Calculated properties

compound  space group  method  remark  energy of mixing from AuIn2 and CuIn2 in the Fm-3m structure [meV/atom]
Cu-Au-In compound Cu3AuIn8  Pm-3m  DFT-LDA  doubtful: it includes the strain energy of another functional's geometry  1.639